At the r2SCAN ΔSCF level, a defect pair of an O vacancy defect and F substituting for O in alpha-quartz SiO₂ (charge -1, atom: F with 1 Si at 1.72 Å, part of the defect) (remark: such values missed their lab check, which had only other elements) shows a core-level F 1s binding-energy shift (relative to F on O's site at charge +1) of -7.15 eV, an initial-state part of the F 1s shift (relative to F on O's site at charge +1) of -6.77 eV and a final-state (screening) part of the F 1s shift (relative to F on O's site at charge +1) of -0.38 eV.
According to r²SCAN, a Zn atom (neighbours O at 1.92, 1.94 and 1.99 Å; nearest metal Ga at 2.90 Å; 4.47 Å from the defect) with the most spin in its sphere at an O vacancy holding one H (charge 0; as H on metal; the missing O was bonded to 3 In and 1 Ga; nearest metals Ga at 1.7 Å, In at 2.0 Å, In at 2.3 Å, In at 2.5 Å and Ga at 3.4 Å) in amorphous InGaZnO₄ (a-InGaZnO₄) (remark: not checked against measurements; a learned potential made the glass; the isotropic part lacks core polarization; this form is never the stable one in HSE06) has an isotropic ⁶⁷Zn hyperfine coupling of 344 MHz, a principal ⁶⁷Zn hyperfine value (smallest in size) of 334 MHz, a principal ⁶⁷Zn hyperfine value (middle in size) of 335 MHz and a principal ⁶⁷Zn hyperfine value (largest in size) of 364 MHz.